First-principles data

Formula & Symmetry & Method & CBM effective mass [m₀] \\
\hline
Cs₂SrSn₂S₄ & No. 12 & PBEsol & 0.41 \\